Simulation summary

Crystal  Space group  System  Method  Remark  Result
AgTaWO6  Ima2  -  DFT-HSE06  -  computed smallest valence-to-conduction band separation at the same k-point 4.21 eV
titanium tantalum carbide Ti$_{7}$TaC$_{8}$  Fm$\bar{3}$m  -  DFT-r2SCAN  -  D$_{calc}$ 6.19 g cm⁻³; decomposition energy (negative if stable) -2 meV/atom; cohesion energy 7.32 eV atom⁻¹; total DOS at the Fermi energy 0.17 per eV per atom
intermetallic Ni$_{3}$Cu$_{7}$  C2/m  -  DFT (LDA)  -  spin-fluctuation repulsion μ$_{s}$ 0.13
YPd2In2  P21/m  -  DFT-r2SCAN  -  mean atomic volume 21 Å³ per atom
iridium silicide Ir$_{3}$Si$_{2}$  Pnma  -  DFT-r2SCAN  -  mean atomic volume 15 Å³ per atom
zirconium iron silicide ZrFeSi$_{2}$  Cmce  -  DFT-r2SCAN  -  computed E$_{g}$ 0.0 eV
zirconium titanium silicide Zr$_{3}$Ti$_{2}$Si$_{3}$  P6$_{3}$/mcm  (11$\bar{2}$0) face  DFT-r2SCAN  -  γ$_{surf}$ 2.4 J m-2
calcium gallium nitride Ca$_{5}$Ga$_{2}$N$_{4}$  Cmce  (100) face  the study of adsorption in HSE06 (starting from r2SCAN's structures)  -  H adsorption energy (HSE06) -1.01 eV
CON$_{6}$  Pnma  -  r2SCAN+rVV10  -  D$_{calc}$ 1.82 g cm⁻³; decomposition energy (negative if stable) 607 meV/atom; cohesion energy 4.60 eV atom⁻¹
GeSb$_{4}$Se$_{7}$  P$\bar{3}$m1  -  r2SCAN+rVV10  -  D$_{calc}$ 5.85 g cm⁻³; decomposition energy (negative if stable) 25 meV/atom; cohesion energy 3.10 eV atom⁻¹
yttrium zirconium boride YZrB$_{4}$  Pmmm  -  DFT-r2SCAN  -  B$_{0}$ 201 GPa
intermetallic Ni$_{5}$Pd$_{7}$(001) surface  C2/m  -  DFT-r2SCAN  on the second side of (001), next to Ni and Pd  H$_{2}$O dissociated-state energy with the fragments next to each other (r2SCAN meta-GGA) -0.70 eV